Calculated properties

crystal; system; theory; remark; transition level above valence band of amorphous In2O3 (0/-1) [eV]
O_i point defect near the interface of a-HfO2 on a-In2O3; 2.4 Å into the amorphous HfO2 from interface 1, bonded to 1 Hf + 2 O at charge +2, bonded to 2 Hf + 2 In at charge -2; TASK; "one site in one model; a metastable level in HSE06; the defect moves or rebonds away from this site; the same calculation in HSE06 missed its lab check"; 1.10